HISS gives a Cr_Si center in beta-silicon carbide (spin magnetic moments of 1 and 2 μB in charge states +1 and 0, respectively) (remark: such values missed their lab check) a relaxation energy in charge state +1, from the equilibrium geometry of charge state 0 of 0.35 eV, a Huang–Rhys S of the final charge state +1 after a vertical transition at the geometry of charge state 0 of 4.0, a ħΩ (charge +1, +1/0 configuration coordinate) of 80 meV, a relaxation energy in charge state 0, from the equilibrium geometry of charge state +1 of 0.37 eV, a Huang–Rhys S of the final charge state 0 after a vertical transition at the geometry of charge state +1 of 4.3 and a ħΩ (charge 0, +1/0 configuration coordinate) of 82 meV.

HSE06 gives the Zr_Hf-Mg_Hf complex in monoclinic hafnia (P21/c) (charge -1, spin 1/2, about C1 symmetry, nucleus: O with 3 Hf at 2.04 to 2.18 Å, 2.71 Å from the atom with the most spin) (remark: this charge is never the stable one) an a_iso(¹⁷O) of -10.5 MHz, an axial component of the ¹⁷O hyperfine tensor, (A∥ − A_iso)/2 of -8.15 MHz, an integrated spin magnetization in the atom's Voronoi volume of 0.045 electrons, a Ns↑ − Ns↓ in the atom's PAW sphere of 0.002 electrons and a p-orbital spin population in the atom's PAW sphere of 0.041 electrons.

HSE06 predicts that interstitial H near the Si3N4/Si(001) interface (z = 0.4 Å into a-Si3N4 (z = 0 at interface 1), nearest bonded atoms 1 N at q = +1 and 1 Si at q = -1) (remark: one site in one model; its rebonding leaves an atom further out short of a bond; its depth differs with its charge; this method missed its lab check) has a U_eff (q = 0) of -1.39 eV.

DD-r2SCAN gives the O_i-Al_Ga complex in monoclinic IGZO (P2/m) (ordered-cation model, N↑ − N↓ equivalent to 0 μB at q = +2 and 1 μB at q = +1) (remark: one vibration describes it poorly; such values missed their lab check) a ħΩ (charge +2, +2/+1 configuration coordinate) of 44 meV and a ħΩ (charge +1, +2/+1 configuration coordinate) of 32 meV.

DD-PBE0 on HSE06 geometries predicts that the Sn_C-Be_C complex in cubic diamond (carbon) (charge -1, spin 1/2, about C3v symmetry, nucleus: Sn with 6 C at 1.93 to 2.46 Å and 1 Be at 1.96 Å, part of the defect, 1.96 Å from the atom with the most spin) has an integrated spin magnetization in the atom's Voronoi volume of 0.201 electrons.

r2SCAN+rVV10 gives one Co adatom on monolayer WSe2 stretched biaxially by 3% (remark: the adatom is metastable, as it's lower once it enters or rearranges the surface) a shortest interatomic distance to Se at the equilibrium adsorption site (lowest in energy) of 2.23 angstrom, an adsorption height at the most stable site, measured from the clean surface's topmost atom of 0.93 angstrom, a Bader partial charge at the energetically preferred site of 0.35 e and an abs(μ_spin) on the adatom (Hirshfeld, lowest site) of 1.23 μB.

r2SCAN gives N on O's site next to S on O's site in wurtzite ZnO (P63mc) (charge -1, C1 symmetry, local vibrational mode: the highest of 4) (remark: its lab check passed, but had no case like this) a harmonic frequency ω of 668 cm-1 and a harmonic wavenumber after ¹⁴N → ¹⁵N isotopic substitution at the defect N atom of 649 cm-1.

LDA on r2SCAN+rVV10 geometries predicts that a free-standing (111) film of 6 cation layers cut from monoclinic (P21/c) HfO2 (bare, doped with 2 La for Hf and 1 O vacancy per 49 Å² cell, dopants in the second cation layer) (remark: the same calculation in r2SCAN+rVV10 missed its lab check) has a segregation energy relative to the film center (negative if favorable) of -0.720 eV per La.

B3LYP-D4/C-PCM with no outer waters predicts that [HfCl3(H2O)4]+ (solvent: water) (pentagonal dipyramidal, spin singlet) has a highest harmonic frequency of 3821 cm-1.

DD-r2SCAN gives a Cr_Al center in 2H-aluminum nitride (spin magnetic moments of 1 and 2 μB in charge states +2 and +1, respectively) (remark: such barriers missed their lab check, and real ones can be far lower) an Eb,p (classical, CC diagram, q = +1 before capture) of 0.06 eV and a nonradiative hole capture barrier in the Marcus approximation, charge state +1 before capture of 0.06 eV.

harmonic transition-state theory on optB88-vdW//rev-vdW-DF2 predicts that AlCl2* → AlCl* + Cl* on Rh(100) (remark: the same calculation in rev-vdW-DF2 missed its lab check on barriers) has a log10 of the rate constant of the forward reaction in s⁻¹ at 200 °C of 11.6, a log10 of the rate constant of the forward reaction in s⁻¹ at 300 °C of 11.6, a log10 of the rate constant of the forward reaction in s⁻¹ at 400 °C of 11.7 and a base-10 logarithm of the per-site reverse rate constant in s⁻¹ at 300 °C and unit coverages of 6.9.

LAK on r2SCAN geometries predicts that an In atom (bonded to 6 O; 3.56 Å from the defect) at an O vacancy holding one H (charge -1; as H on metal; the missing O was bonded to 4 Zn; nearest metals Zn at 1.8 Å, Zn at 1.8 Å, Zn at 2.0 Å, Zn at 2.1 Å and Zn at 2.9 Å) in amorphous In-Zn oxide (In:Zn = 1:2) (remark: such values missed their lab check, which had only other elements; a learned potential made the glass; it may ionize in a larger cell; metals trap two of the electrons, and in HSE06 such forms are almost never as stable as charge +1) has a C_Q(¹¹⁵In) of 219 MHz.

HSE06 gives As on O's site in PbZrO3 (Pbam) (on the 4e site with 2 Zr + 2 Pb neighbours at a mean 2.33 Å) (remark: this charge state isn't settled) a shortest As–O bond length, q = +7 of 1.75 angstrom, a displacement of As from the lattice site in charge state +7 of 1.77 angstrom, a shortest As–O bond length, q = +5 of 1.73 angstrom, a displacement of As from the lattice site in charge state +5 of 1.61 angstrom, a shortest As–O bond length, q = +4 of 1.78 angstrom and a displacement of As from the lattice site in charge state +4 of 2.01 angstrom.

HSE06 on r2SCAN geometries predicts that an O atom (bonded to 2 In and 2 Ga; 1.92 Å from the defect) at an O vacancy with one H 6.0 Å away (charge -1; as H on metal; the missing O was bonded to 1 In and 2 Ga; the metals nearest to the vacant site are In at 2.0 Å, Zn at 2.3 Å, Ga at 2.5 Å, Ga at 3.0 Å and In at 3.1 Å) in a-InGaZnO (In:Ga:Zn = 2:3:1) (remark: such values missed their lab check; a learned potential made the glass; it may ionize in a larger cell; metals trap two of the electrons, and in HSE06 such forms are almost never as stable as charge +1; the sign means little, as η is near 1) has a C_Q (e²qQ/h) of ¹⁷O of 3.25 MHz.

r2SCAN gives an extra Rb atom in porous OSG (SiCOH) with CH3:Si = 2:3 (total charge +1, sample mean over the set of cells) (remark: not checked against measurements; the glass is a bond-switching model) a migration energy barrier to a distance of 10 Å, referenced to the lowest site of 0.57 eV.

r2SCAN predicts that a Ga atom (neighbours O at 1.82, 1.83, 1.85 and 1.85 Å; nearest metal Zn at 2.74 Å; 4.88 Å from the defect) at an O vacancy holding one H (charge 0; as H on metal; the missing O was bonded to 2 Ga and 1 Zn; nearest metals Zn at 1.6 Å, Ga at 1.9 Å, Ga at 2.1 Å, Zn at 3.1 Å and Zn at 3.5 Å) in amorphous gallium-zinc oxide (1:2 Ga:Zn) (remark: not checked against measurements; a learned potential made the glass; this method's Ga and In couplings were 30 to 70% too small in two measured radicals; the isotropic part lacks core polarization; this form is never the stable one in HSE06) has a Ga-69 isotropic HFCC of 52.5 MHz, a ⁶⁹Ga principal HFCC (smallest in magnitude) of 48.4 MHz, a principal value of A(⁶⁹Ga) with the second-largest magnitude of 48.8 MHz and a ⁶⁹Ga hyperfine tensor eigenvalue of greatest magnitude of 60.4 MHz.

RPBE//r2SCAN+rVV10 gives the reaction SiCl4(g) → SiCl3* + Cl* (dissociative adsorption) at two neighbouring rebonded atoms at a step's foot (bare Si and bare Si) on stepped Si(001)-(2×1) with rebonded SB steps, H-terminated except at the reaction site (A = 4.73 nm² per surface cell) (remark: not checked against measurements) an E_ads before reaction (negative = bound) of 0.23 eV and a ΔE_rxn from the separated reactants to the product of -1.89 eV.

r2SCAN+rVV10 gives the band of the umbrella of CH3 bonded to C (3 modes per cell) at the reacting site after the step Ru(dmbd)(CO)3 → Ru(dmbd)(CO)2* + CO* (dmbd = 2,3-dimethylbutadiene) on clean Al(111) (in-plane cell area of 1.1 nm²) (remark: not checked against measurements; the product may have lower forms) an IIR per cell (E ⊥ surface) of 1.9 km/mol.

r2SCAN ΔSCF on r2SCAN+rVV10 geometries gives a Ti atom (in C9H24N3Ti; bonded to 3 N, and to O of the surface) of the adsorbed product of the step O-H* + Ti(NEtMe)4 → O-Ti(NEtMe)3* + HNEtMe on hydroxylated anatase TiO2(001), with 4.7 terminal OH per nm² (coverage 0.78 per nm²) (remark: not checked against measurements; the real surface's full reconstruction is left out; the product may have lower forms; less sure for a transition metal in a compound) a core-level Ti 2p3/2 binding-energy shift (relative to Ti bonded to 4 N in gaseous Ti(NEtMe)4) of 0.43 eV, an initial-state part of the Ti 2p3/2 shift (relative to Ti bonded to 4 N in gaseous Ti(NEtMe)4) of 1.16 eV and a final-state (screening) part of the Ti 2p3/2 shift (relative to Ti bonded to 4 N in gaseous Ti(NEtMe)4) of -0.73 eV.

TASK gives regular Si-Si bond + 2 H, near the SiO2/Si0.75Ge0.25(001) interface (Si0.75Ge0.25 strained to Si) (1.5 Å from interface 1 on the Si0.75Ge0.25 side) (remark: one site in one model; one charge is only metastable; the same calculation in HSE06 missed its lab check) a +2/+1 trap level above the Si0.75Ge0.25 valence band edge of -1.92 eV.

rev-vdW-DF2 gives CH3CH2OH adsorbed on Ru(0001) precovered with 1.9 chd per nm² (1.59 nm² cell, chd: 1,3-cyclohexadiene) a q_Bader(ads) of -0.03 e, a ΔΦ_ads of 0.03 eV and an upper end of the adsorbate's harmonic vibrational spectrum of 3325 cm-1.

PBEsol predicts that one Ti adatom on strained Au(111) (εxx = εyy = +3%) (remark: not checked against measurements; the adatom is metastable, as it's lower once it enters or rearranges the surface; functionals disagree on its spin) has a hopping barrier along the easiest diffusion direction of 0.256 eV and an Ea for exchange with a surface atom of 0.077 eV.

ωB97M-V with measured sublimation enthalpies and rev-vdW-DF2's formation energy of the solid predicts that the reaction Ti(N(CH3)2)2Cl2(g) + 4 SiH4(g) → TiSi2(s) + 2 CH3NCH2(g) + 2 SiH3Cl(g) + 6 H2(g) (remark: this method missed its lab check) has a reaction enthalpy at 298 K of 1.49 eV.

ωB97M-V//ωB97X-D3(BJ) gives the gas-phase dissociation Hf(OMe)4(NCMe)⁻ → Hf(OMe)3(NCMe)⁻ + OCH3 (NCMe: acetonitrile) (remark: not checked against measurements; the ion may have a lower form) a 0 K dissociation energy of 3.00 eV.

DD-r2SCAN gives the Va_Ga-N_O complex in monoclinic gallium(III) oxide (4 O around the Ga site (mean 1.84 Å) and 3 Ga around the O site (mean 1.87 Å), M = 2 μ_B for charge 0, 1 μ_B for charge -1) (remark: one charge is never the lowest (negative U)) an acceptor ionization energy (0/1-) of 3.73 eV and a (0/1-) thermodynamic transition level below the conduction band edge of 1.81 eV.

RPBE//rev-vdW-DF2 predicts that SiH3CH3* dissociation into SiH2CH3* and H* on Si-terminated TaSi2(10-12) with 6.5 preadsorbed I atoms per nm² (in-plane cell area 1.53 nm²) (remark: the surface itself rearranges; an adsorbed state may be short-lived; the barrier may be far too high, as the path may not begin at the reactant's lowest pose; the layer rearranges into a higher form than its reference, and a lower one may exist; the search may have missed a lower arrangement of the layer; the barrier may be far too high, as the top wasn't joined to the reactant; getting through the layer probably has a higher barrier; no saddle, as the path falls straight to the products; the reactant is unbound in this method, so this means little) has an Ea along the proposed path (from the adsorbed reactant) of 2.08 eV.

LAK on r2SCAN geometries gives S-doped AlP (F-43m, 7.6×10²⁰ cm⁻³, 3.12% of P sites substituted) (periodic dopants in the neutral charge state, lattice vectors of the r2SCAN-relaxed undoped host, spin-orbit effects omitted) (remark: not checked against measurements) a Fermi level relative to the conduction band minimum in the rigid-band model of the undoped host with the same number of electrons of 0.324 eV and a Fermi-level density of states N(EF) for the same number of electrons in rigid host bands of 4.1e+21 per eV per cm³.

r2SCAN predicts that (100) cleavage through a layer of substitutional P on Mo sites in cubic molybdenum (Im-3m) (2.52 P atoms/nm² (1 per 4 primitive in-plane cells), charge-neutral supercell, cleavage plane between atomic layers 1.58 Å apart, P in the crystal prior to cleavage) (remark: r2SCAN probably overstates the clean faces' magnetism) has a QTAIM atomic charge q(P) of -1.00 e, a minimum P-Mo distance of 2.717 angstrom and an out-of-plane expansion at the sheet of -0.04 angstrom.

PBE0-D3(BJ)/SMD//B3LYP-D4 gives the aqueous oxidation of the Ge-Si bond of Ge(SiH3)3-SiH3 (a cluster model of SiGe) by H2O2 with HCl (3 further explicit waters, etchant at 1 mol/L, its parts already together, one-step oxidation) (remark: this method missed its lab check; ωB97M-V's barriers for Ge and SiGe are far above those from measured etch rates) a Δ‡G at 25 °C (greatest increase from the reactants or any preceding local minimum) of 121.1 kJ mol⁻¹ and a base-10 logarithm of the per-bond Eyring rate in s⁻¹ at 25 °C and a pre-associated etchant concentration of 1 mol L⁻¹ of -8.4.

LDA predicts that CaZrO3 perovskite (film normal (001), +3% biaxial strain, space group No. 9 (Cc), apc ≤ bpc) (remark: the same calculation in r2SCAN+rVV10 missed its lab check; r2SCAN+rVV10 missed a lab check of how strain shifts anatase's soft mode) has a frequency of the soft mode polarized along a of 247 cm-1, a frequency of the soft mode polarized along b of 247 cm-1, a fractional soft-mode contribution to ε_ion along a of 0.16 and a ratio of the soft-mode dielectric strength to the ionic permittivity along b of 0.16.

binary-encounter-Bethe (BEB) theory on G0W0 levels//ωB97X-D3(BJ) gives gaseous WF4(OH) (name: tetrafluoro(hydroxo)tungsten) (remark: not checked against measurements) a 10 eV total electron ionisation (EI) cross-section of 0.0434 Å², a 12 eV total electron ionisation (EI) cross-section of 0.144 Å², a 15 eV total electron ionisation (EI) cross-section of 0.353 Å², a 20 eV total electron ionisation (EI) cross-section of 1.96 Å², a 30 eV total electron ionisation (EI) cross-section of 5.26 Å² and a 50 eV total electron ionisation (EI) cross-section of 8.71 Å².

r2SCAN+rVV10 gives a shorted capacitor of polar (Pca21) Hf0.5Zr0.5O2 (111) between Ir(111) electrodes (6 cation planes thick, ordered alloy, fcc Ir strained to fit the film, abrupt single-domain model, polarization counted from cubic fluorite, with 1 O added for each outermost cation at its top interface, polarized toward the top interface) (remark: not checked against measurements) an internal electric field along the film normal (positive along the polarization) of 6.5 MV/cm.